DFT results

When aqueous [HfF3(OH)(H2O)2] (octahedral, singlet) is calculated with ωB97M-V/SMD//B3LYP-D4 with no outer waters, the minimum Hf–F Wiberg bond order is 0.62, the Hf–F Wiberg bond index (highest value) is 0.69, the Wiberg index for the hafnium–hydroxide bond is 0.84 and the Wiberg bond order between Hf and coordinated water is 0.33.